When Na3Y2InO6 (C2/m) is calculated with r2SCAN with spin–orbit coupling, the valence spin splitting is 0.00 meV, the valence spin splitting coefficient α is 0.00 eV Å, the conduction spin splitting is 0.00 meV and the conduction spin splitting coefficient α is 0.00 eV Å.
We ran r2SCAN with spin–orbit coupling on monoclinic Bi<sub>3</sub>AsS<sub>6</sub> (P2<sub>1</sub>/m, #11) and found that its valence spin splitting is 0.00 meV, its valence spin splitting coefficient α is 0.00 eV Å, its conduction spin splitting is 0.00 meV and its conduction spin splitting coefficient α is 0.00 eV Å.